Simulation summary

## silicon(IV) oxide (space group P3121)
r²SCAN results
90th-percentile phonon energy weighted by contribution to ionic screening: 157 meV